An In atom (bonded to 6 O; 3.39 Å from the defect) at an O vacancy (charge +2; the missing O was bonded to 2 In, 1 Ga and 1 Zn; nearest metals Ga at 2.1 Å, In at 2.4 Å, Zn at 2.6 Å, In at 2.8 Å and Zn at 3.2 Å) in amorphous InGaZnO4 was studied in LAK on r2SCAN geometries (remark: such values missed their lab check, which had only other elements; a learned potential made the glass; includes a lasting rearrangement of the glass), where its C_Q(¹¹⁵In) equals 231 MHz.